LiAgF6 in R-3 / r2SCAN+rVV10 / volume per atom 11.4 A^3/atom
NaMoSe2 in P-1 / HSE06+D3 / theoretical bandgap 1.29 eV
sodium digermanate(001) surface in P2_1/c / r2SCAN / ionization potential (IP) 5.42 eV
Po4O4(SeO3)(TeO3)3 in P1 / HSE06 / theoretical smallest valence-to-conduction band separation at the same k-point 3.34 eV
RhPd3In3Ga in P4/nmm / r2SCAN / bulk modulus K 147 GPa
OsZnSi(110) surface in Fdd2 / r2SCAN / γ_surf 2.01 J m-2
Ni2Pt in I4/mmm / r2SCAN / heat of formation 0.02 eV atom⁻¹
LiMgFe4As4 in P4mm / r2SCAN / magnetization M 0.00 Bohr magnetons per atom
GaAl3O6 in P-1, carriers: electrons / HSE06 / minimum vertical separation between the two lowest conduction bands near the CBM (HSE06, up to 5 eV) 2.39 eV
Rb6K12Tm6RhV11O48 in P31m / HSE06 (remark: 4f levels left out) / theoretical bandgap 2.97 eV
3R-copper gallium oxide(01-12) surface / HSE06, as a correction to r2SCAN+rVV10 / ionization potential from the HSE06 hybrid functional 5.79 eV / EA (HSE06, most stable surface) 3.30 eV
CoSbS3 in R-3 / r2SCAN / heat of formation -0.32 eV atom⁻¹
YHf2Ta6N10 in Pm / r2SCAN / volume per atom 11.8 A^3/atom
Hf5Ga2C3 in R-3m / r2SCAN / bulk modulus K 161 GPa
Ti3NiSi3 in C2/m, (001) surface, no spin / r2SCAN / γ_surf 1.86 J m-2
silicon in P4_2/ncm / r2SCAN / bulk modulus K 91 GPa [experimental value: Si (diamond, Fd-3m): bulk modulus 97.83 GPa (single crystal, from stiffness constants)]